Task: estimate the PBEsol result for monoclinic BaTi₂AlO₆ (Cm) (+1% uniaxial strain along [001]).
Answer: theoretical band gap 0.00 eV